DFT results

Task: estimate the DFT (LDA) result for the Fe-Au-Ni compound Fe2Au3Ni3 (Pmmm, No. 47).
Answer: volume 13.0 Å³ per atom

Task: estimate the DFT-r2SCAN result for R8 Si ((0001) in-plane biaxial strain of -1%) (remark: without LO-TO splitting).
Answer: top optical phonon 490 cm⁻¹
In the lab, unstrained Si (diamond, Fd-3m) shows a highest zone-centre phonon of 15.56 THz (Raman spectroscopy).

Q: What does DFT-PBEsol give for In8P3NAs4 (R3m, No. 160)?
A: The volume is 25.3 Å³ per atom.

Task: estimate the HSE06@PBE result for a two-dimensional structure of MoSeTe.
Answer: ionization potential 5.15 eV

Q: What does DFT-PBEsol give for a two-dimensional structure of niobium telluride NbTe2 (remark: without LO-TO splitting)?
A: The top optical phonon is 277 cm⁻¹.

Task: estimate the revPBE+D3 result for the magnesium cadmium zinc oxide MgCdZnO3 (P3m1, No. 156) (under uniaxial strain of +1.5% in the [0001] direction).
Answer: calculated band gap 0.59 eV

Q: What does rVV10 give for delafossite CuAlO2 (R-3m, No. 166) (remark: doubtful: it includes the strain energy of another functional's geometry)?
A: The energy of formation is -2.25 eV per atom.

Q: What does PBE+D2 give for ordered GeS1.75Se0.25 (P3m1, No. 156) ((0001) in-plane biaxial strain of +3%) (remark: doubtful: the gap is so narrow that the bands may be crossed or inverted)?
A: The calculated smallest direct gap is 0.629 eV.